| Crystal | System | Functional | Remark | Result |
|---|---|---|---|---|
| Rh(111)-supported Sb2 cluster | most stable of the structures adsorbed flat | DFT-PBEsol | - | shortest Sb-Sb distance in the cluster 3.40 Å; d_min(Rh_surf) 2.55 Å; sum of the Bader charges of the cluster atoms 0.88 e; Hirshfeld net spin population N↑ − N↓ of the cluster 0.0 μ_B; adhesion energy relative to the free cluster frozen in its supported geometry (positive = bound) 8.67 eV |
| a 3-atom Sb cluster on hydroxylated α-Al2O3(0001), with 15.3 bridging OH per nm² | lowest heaped or upright form | r2SCAN+rVV10 | - | shortest Sb-Sb distance in the cluster 2.71 Å; d_min(H_surf) 2.92 Å; sum of the Bader charges of the cluster atoms 0.05 e; Hirshfeld net spin population N↑ − N↓ of the cluster 0.9 μ_B; adhesion energy relative to the free cluster frozen in its supported geometry (positive = bound) 0.46 eV |
| 4-atom antimony cluster adsorbed on θ-TaN(0001) whose next N sites are all filled by NH | lowest-energy 3D or upright configuration | DFT-PBEsol | an idealized termination | shortest Sb-Sb distance in the cluster 2.82 Å; d_min(H_surf) 3.00 Å; sum of the Bader charges of the cluster atoms 0.02 e; Hirshfeld net spin population N↑ − N↓ of the cluster 0.0 μ_B; adhesion energy relative to the free cluster frozen in its supported geometry (positive = bound) 0.25 eV |
| a 4-atom Sb cluster on Ru(0001), with a quarter layer of O in hcp hollows (2×2) | lowest heaped or upright form | r2SCAN+rVV10 | the slab's magnetism may be an artefact | shortest Sb-Sb distance in the cluster 2.75 Å; d_min(Ru_surf) 2.57 Å; sum of the Bader charges of the cluster atoms 0.88 e; Hirshfeld net spin population N↑ − N↓ of the cluster 0.0 μ_B; adhesion energy relative to the free cluster frozen in its supported geometry (positive = bound) 7.86 eV |